crystal  symmetry  system  theory  remark  result
wurtzite ZnO with Na on 4.17% of the cation sites and B on 4.17% of the cation sites  -  stress-free, one quasi-random Zn44Na2B2O48 cell  HSE  this method missed its lab check  theoretical band gap Eg (counting any defect levels) 2.54 eV
Y/Nb co-doped tetragonal HfO2 (P42/nmc) with 12.5% Y and 12.5% Nb on the cation sites  -  stress-free, one quasi-random Hf24Y4Nb4O64 cell  r2SCAN+rVV10  -  effective coordination of O atoms 3.1; mean bond length at O sites 2.123 Å
aqueous complexation reaction [In(H2O)6]³⁺ + H2NSO3⁻ = [In(H2NSO3)(H2O)5]²⁺ + H2O  -  ligand, in any protonation state: sulfamate  ωB97M-V/SMD//B3LYP-D4 with 12 explicit outer waters  this method missed its lab check; the method's mean absolute error on like measurements is 1.8 log units  binding constant expressed as log10 K at 25 °C -0.8; standard Gibbs free energy of reaction at 25 °C 4.3 kJ/mol
reaction NH* + O* → OH* + N* on Ni/Si-terminated NiSi(010) (axes b < a < c)  -  -  RPBE//rev-vdW-DF2  not checked against measurements  reaction energy with each species adsorbed separately 0.63 eV
wz-Al0.67Sc0.33N with a cation-site La concentration of 8.33%  -  (0001) film at +1% biaxial strain, one quasi-random Al28Sc16La4N48 cell  r2SCAN+rVV10  not checked against measurements  static dielectric tensor component ε11 = ε22 at constant strain (3 ∥ c) 11.36; c-axis static dielectric constant, strain-clamped 15.72
Si2CN4  Aea2, no. 41  carbon-site arsenic  r2SCAN with HSE06 band edges + a polaron self-interaction correction  the host's gap may be too narrow; this method missed its lab check  (0/−) charge transition level above the VBM 2.53 eV; (0/−) charge transition level below the CBM 3.24 eV
Au  Fm-3m, no. 225  Bi on Au's site at the intrinsic stacking fault on (111), relative to its site in the bulk  PBEsol on rescaled r2SCAN geometries (VASP)  not checked against measurements  segregation energy in a hexagonally stacked layer 1.2 Å from the fault centre -0.150 eV; site energy ΔE in a cubic (ABC) stacking environment, 3.6 Å from the central plane of the planar defect -0.067 eV
Ti2AlN  P63/mmc, no. 194  -  r2SCAN+rVV10 on rescaled r2SCAN geometries  -  formation energy from the elements -1.32 eV/atom
cubic Laves phase Al2Y  -  averaged over orientations, single crystal with fully diffuse surfaces  PBEsol + a Boltzmann size-effect model  not checked against measurements; its bulk resistivity comes from a calculation that missed its lab check  film resistivity ρ at t = 5 nm, T = 295 K 52.6 micro-ohm cm; film resistivity ρ at t = 10 nm, T = 295 K 43.3 micro-ohm cm; film resistivity ρ at t = 20 nm, T = 295 K 38.6 micro-ohm cm; film resistivity ρ at t = 50 nm, T = 295 K 35.8 micro-ohm cm
amorphous In-Ga-Zn oxide (In:Ga:Zn = 3:1:1)  -  O atom (bonded to 1 In, 1 Ga and 1 Zn; 3.27 Å from the defect) at interstitial H (charge -1; as a hydroxyl; nearest metals Ga at 2.4 Å, Zn at 2.7 Å, Ga at 2.8 Å, Zn at 2.8 Å and Zn at 3.0 Å)  r²SCAN  such values missed their lab check; a learned potential made the glass; it may ionize in a larger cell; metals trap two of the electrons, and in HSE06 such forms are almost never as stable as charge +1; includes a lasting rearrangement of the glass  ¹⁷O quadrupole coupling C_Q (eQV_zz/h) 5.50 MHz; EFG asymmetry parameter η 0.42
reactant adduct in the vapor-phase ligand-exchange step WOF4 + AlH(CH3)2 → WH(O)F3 + Al(CH3)2F  -  singlet  ωB97X-D3(BJ)  -  W–F distance (bond broken in the reaction) 1.85 Å; W-F Mayer bond order (bond broken by the reaction) 1.07; Al–H distance (bond broken in the reaction) 1.83 Å; Al-H Mayer bond order (bond broken by the reaction) 0.30; distance between the W and H atoms that become bonded in the reaction 1.84 Å; MBO of the W–H bond that forms in the reaction 0.64
first transition state in the aqueous oxidation of the Si-Ge bond of Si(GeH3)(OH)2-GeH3 (a cluster model of SiGe) by peracetic acid with HF  -  3 further explicit waters, etchant at 1 mol/L, its parts already together, multistep oxidation; at this point: Si-O forms and H transfer  ωB97M-V/SMD//B3LYP-D4  -  Si(central)–Ge(leaving) Wiberg index 0.92; net atomic charge of the silicon centre from intrinsic atomic orbitals 1.13 e; IAO partial charge of the leaving germanium atom 0.18 e; Wiberg bond index (WBI) for the incipient Si–O bond 0.23
rutile TiO2 with 2 Mg for Ti and 4 Ta for Ti in 12 formula units  -  lowest arrangement found, stress-free, space group Cmmm  GGA-PBEsol  not checked against measurements  lowest non-acoustic phonon frequency at the gamma point (36-atom cell, LO-TO splitting omitted) 20 cm⁻¹; highest zone-centre optical phonon frequency in the 36-atom cell without LO-TO splitting 857 cm⁻¹
Ti(NH2)F3* fragmentation step giving TiF3* + NH2* on a TiN(100) slab with an N/Ti mixed termination  -  -  RPBE//rev-vdW-DF2  -  reaction barrier measured from the adsorbed reactant 1.76 eV
Ta2CrB2  P4/mbm, no. 127  r2SCAN structure  LAK  -  G/A (ballistic) across (001) 0.279 ×10¹⁵ S/m²; G/A (ballistic) across (100) 0.228 ×10¹⁵ S/m²; G/A (ballistic) across (110) 0.231 ×10¹⁵ S/m²; G/A (ballistic) across (101) 0.278 ×10¹⁵ S/m²; G/A (ballistic) across (111) 0.275 ×10¹⁵ S/m²
gas-phase reaction Si(OCH3)3(CH2CH2CH3) + Si(NH2)4 → Si(NH2)(OCH3)2(CH2CH2CH3) + Si(NH2)3(OCH3)  -  second reactant: a molecular model of an amino group; surface modeled: silicon nitride  transition-state theory with Eckart tunneling on r2SCAN-D4//ωB97X-D3(BJ)  not checked against measurements; a lower saddle may exist  decadic logarithm of the reaction rate constant in cm³ per molecule per second at 100 °C in the high-pressure limit -28.1; decadic logarithm of the reaction rate constant in cm³ per molecule per second at 200 °C in the high-pressure limit -25.9; decadic logarithm of the reaction rate constant in cm³ per molecule per second at 300 °C in the high-pressure limit -24.4; decadic logarithm of the reaction rate constant in cm³ per molecule per second at 400 °C in the high-pressure limit -23.3